Computed values

the transition state of the gas-phase ligand exchange PtH(MeCp)(CH3)2 + AlH3 → PtH2(MeCp)(CH3) + AlH2(CH3) (singlet path, step 2 of 2) was studied in ωB97X-D3(BJ), where its Al-C distance (bond that the reaction forms) equals 2.01 Å and its Al-C Mayer bond order (bond that the reaction forms) equals 0.90.